Simulation summary

## Ge in Si(001) at +3.5% strain under As at Δμ = −0.38 eV
Our DFT code (r2SCAN) results
surface free energy: 0.925 J/m2
clearing chemical potential: -0.894 eV
average surface stress f: 2.03 N/m
absolute chemical potential offset from the nearest phase boundary: 0.43 eV

## Zr$_{5}$Al$_{2}$C$_{6}$ (P$\bar{3}$m1)
DFT (PBE) results
mass density: 5.62 g/cm³
energy above the convex hull of competing phases: 45 meV/atom
cohesion energy: 7.20 eV/atom
N(E$_{F}$): 0.15 per eV per atom

## Sc$_{2}$Au$_{3}$ (I4/mmm)
r2SCAN meta-GGA results
net magnetization: 0.00 μ_B/atom

## Sc2Mo3O12 (Pbcn)
r2SCAN meta-GGA results
mass density: 3.07 g/cm³
energy above the convex hull of competing phases: -66 meV/atom
cohesion energy: 6.12 eV/atom

## TiN on 1.8 nm HfO2 and 0.4 nm SiO2, oxygen plane with 3 N, contact plane with 4 Ru
VASP (PBE) results
gate voltage at threshold: 0.349 V
base-10 logarithm of the gate leakage current density: -2.29 A/cm²
sheet carrier concentration in the channel: 7.08 10¹²/cm²
effective work function: 4.54 eV

## Ba2LuTaO6 (Fm-3m)
r2SCAN meta-GGA results
mass density: 8.19 g/cm³
energy above the convex hull of competing phases: -100 meV/atom
cohesion energy: 6.83 eV/atom

## Al2O3: α-Al2O3 with 1 C and 1 N added, and 1 Al and 2 O removed, structure 76c841
Our DFT code (PBEsol) results
E − E$_{start}$: -1.00 eV

## Na$_{5}$Ba$_{2}$Sb$_{3}$ (I4/mmm)
HSE06 hybrid DFT results
calculated E$_{g}$^dir: 1.11 eV